A sheet of trigonal AgInP2Se6 (P-31c) (2 layers) was studied in rVV10, where its electron affinity (EA) equals 4.99 eV.
Within DFT-r2SCAN, the orthorhombic AgSSrTe2Y(010) surface (Cmcm) (21.4 Å film) is found to have an electron affinity (EA) of 2.25 eV.
The (010) face of orthorhombic phosphorus pentabromide (PBr5) (Pbcm) (8.8 Å film) was studied in MS0, where its electron affinity (EA) equals 3.96 eV.
Within r2SCAN+SOC, the tetragonal Br2CsF2Rb(110) surface (I4mm) (11.8 Å film) is found to have an electron affinity (EA) of 3.04 eV.